{"formula": "rearranged form of bare β-Si3N4(0001), after adsorbing 12.0 H per nm²", "case": "reaction H(g) → H(surface), 1.50 nm² cell", "xc": "HSE06//r2SCAN+rVV10", "remark": "not checked against measurements; a rebuilt layer, which a real surface needn't reach; its edge-sharing tetrahedra may be unusually reactive", "mean reaction energy between zero coverage and this coverage [eV]": -3.55}
{"formula": "O adsorbed at 6.3 per nm² on Ge(100)-(2×1) with one Cl terminating each dimer atom", "case": "reaction H2O(g) → O(surface) + H2(g), 1.28 nm^2 surface supercell", "xc": "HSE06//r2SCAN+rVV10", "remark": "r2SCAN+rVV10 missed its lab check on metals; a rebuilt layer, which a real surface needn't reach", "mean reaction energy between zero coverage and this coverage [eV]": 0.34}
{"formula": "H-terminated 4H-SiC(0001) (one H per top Si) with 6.1 H per nm² replaced by Cl", "case": "reaction H(surface) + HCl(g) → Cl(surface) + H2(g), 0.98 nm^2 surface supercell", "xc": "r2SCAN+rVV10", "remark": "this method missed its lab check on metals; on the hexagonally stacked one of this polytype's two terraces", "mean reaction energy between zero coverage and this coverage [eV]": -0.87, "ΔE_r averaged over the coverage interval starting at 3.1 nm⁻² and ending at this coverage [eV]": -0.75}
{"formula": "initially bare ZrN(100), after adsorbing 28.6 F per nm²", "case": "reaction 1/2 F2(g) → F(surface), 0.84 nm² cell", "xc": "rev-vdW-DF2//r2SCAN+rVV10", "remark": "not checked against measurements; a rebuilt layer, which a real surface needn't reach; its electronic state is in doubt; the slab may be too thin", "mean reaction energy between zero coverage and this coverage [eV]": -4.04, "ΔE_r averaged over the coverage interval starting at 19.1 nm⁻² and ending at this coverage [eV]": -3.73}